DFT results

r2SCAN gives tetragonal Ni3Cu5 (P4mm) a N(E) within ~0.2 eV of E_F of 0.827 states/eV per atom. revTPSS predicts that D022 niobium trialuminide has a N(E) within ~0.2 eV of E_F of 0.162 states/eV per atom and a mean Fermi speed of 2.914 10⁵ m/s. r2SCAN predicts that orthorhombic Ta5In3 (Cmmm) (on the lattice of Zr5In3) has a N(E) within ~0.2 eV of E_F of 0.691 states/eV per atom. LDA predicts that trigonal Hf3SSe2Te3 (P3m1) has a N(E) within ~0.2 eV of E_F of 0.233 states/eV per atom. BEEF-vdW gives Ba3BiAs4 (Immm) (+0.75% uniaxial strain along [001]) a N(E) within ~0.2 eV of E_F of 0.355 states/eV per atom. SCAN gives hexagonal FeZn2Al6 (P-62m) (+1% biaxial strain in the (0001) plane) a N(E) within ~0.2 eV of E_F of 0.413 states/eV per atom. r2SCAN gives tetragonal Li8Cu (I4/mmm) a N(E) within ~0.2 eV of E_F of 0.438 states/eV per atom. LDA gives full-Heusler LuNi2Sn (on the lattice of UNi2Sn) a N(E) within ~0.2 eV of E_F of 0.647 states/eV per atom, a mean Fermi speed of 4.006 10⁵ m/s and a max. atomic spin moment m_s of 0.000 Bohr magnetons.